First-principles data

CdZn3S4 (P3m1), neutral Zn vacancy (site 1 of 3), 32-atom cell; PBE; average outward breathing displacement of the defect's nearest neighbours 0.031 Å; greatest distance moved by any host atom 0.057 Å